{"compound": "BaPtAs2", "space_group": "P2/m, monoclinic", "method": "MACE-MPA-0 (machine-learned potential)", "enthalpy of formation [eV per atom]": -0.83}
{"compound": "LaPdCuZn", "space_group": "R3m, rhombohedral", "method": "HSE06", "enthalpy of formation [eV per atom]": -0.57}
{"compound": "BiInO3", "space_group": "Pmc2_1, orthorhombic", "method": "r2SCAN", "enthalpy of formation [eV per atom]": -1.49}
{"compound": "CaCd2Ag2", "space_group": "I4/mmm, tetragonal", "method": "optB88-vdW", "enthalpy of formation [eV per atom]": -0.18}